DFT results

DFT-r2SCAN run on Sc2Pd3Ag3 (space group P63/mmc) finished: absorption cross section per unit volume of a small sphere in water from 400 to 700 nm = 13 μm²/μm³, absorption cross section per unit volume of a small sphere in water from 700 to 1350 nm = 4.5 μm²/μm³
DFT-r2SCAN run on Sc4BiAsTe2 (space group P2/m) finished: volume per atom = 25 Å³/atom